DFT results

Formula & System & Theory & Remark & Result \\
\hline
reactant complex of the gas-phase reaction Hf(N(CH3)2)4 + Si(NH2)4 → Hf(NHSi(NH2)3)(N(CH3)2)3 + HN(CH3)2 & singlet; second reactant: a molecular model of an amino group; surface modeled: silicon nitride & PBE0-D3(BJ)//ωB97X-D3(BJ) & not checked against measurements & enthalpy at 298 K relative to the separated reactants -69.3 kJ/mol \\
InGaZnO4 with an amorphous structure & O atom (bonded to 4 Zn; 3.06 Å from the defect) at an O vacancy (charge +2; the missing O was bonded to 1 In, 1 Ga and 1 Zn; nearest metals Zn at 2.3 Å, In at 2.6 Å, Ga at 2.7 Å, Zn at 3.2 Å and In at 3.4 Å) & HSE06 on r2SCAN geometries & such values missed their lab check; a learned potential made the glass & quadrupole coupling C_Q of ¹⁷O -2.64 MHz \\
OH-terminated m-HfO2(-111) (terminal OH: 2.3 nm⁻², bridging OH: 2.3 nm⁻²) & C atom (in C8H8O2Ru; bonded to 2 H and 2 C; one of 2 alike) of the adsorbed product of the step Ru(chd)(CO)3 → Ru(chd)(CO)2* + CO (chd = 1,3-cyclohexadiene), adsorbate coverage of 0.76 per nm² & r2SCAN ΔSCF on r2SCAN+rVV10 geometries & not checked against measurements; the product may have lower forms & core-level C 1s binding-energy shift (relative to C bonded to 2 H and 2 C in gaseous Ru(chd)(CO)3) -0.87 eV; initial-state part of the C 1s shift (relative to C bonded to 2 H and 2 C in gaseous Ru(chd)(CO)3) -0.04 eV; final-state (screening) part of the C 1s shift (relative to C bonded to 2 H and 2 C in gaseous Ru(chd)(CO)3) -0.83 eV \\
diamond cubic Si & B at an interstitial site (B_{i}), charge state +1, free-carrier scattering neglected & PBEsol (partly with r2SCAN force constants) + T-matrix and Boltzmann transport & the same calculation in r2SCAN missed its lab check on dopants that give free carriers; from a small supercell, whose images affect the defect strongly & threshold defect concentration (lowering the lattice thermal conductivity at 300 K by 10%) 2e+19 cm⁻³; threshold defect concentration (lowering the lattice thermal conductivity at 300 K by 50%) 5.1e+20 cm⁻³ \\